At the GGA-PBEsol level, the (11-20) Cl$_6$CrNaTl$_2$ surface [#164] (6.9 Å slab) shows a CBM depth below vacuum of 4.3 eV.
At the HSE12 level, the (11-20) surface of KGdTe2 [R-3m] (8.9 Å film) shows a CBM depth below vacuum of 2.8 eV.